Simulation summary

Within DD-r2SCAN, As_O in monoclinic HfO2 (on the O site with 4 Hf neighbours at a mean 2.20 Å, net spin 0 μB at charge +5 and 1 μB at charge +4, in a metastable form at charge +5) (remark: it has rearranged away from the named sites; one charge is never the lowest (negative U); an unsure charge correction) is found to have a transition level above valence band (+5/+4) of 1.89 eV and a transition level below conduction band (+5/+4) of 4.69 eV.